Simulation summary

Task: estimate the PET-OMat-S (machine-learned potential) result for LaGa2Si2 [P-3m1].
Answer: G_Hill 36.62 GPa, Hill-averaged Young's modulus 91.88 GPa, C11 108.6 GPa, C12 37.64 GPa, C13 40.62 GPa and C33 106.2 GPa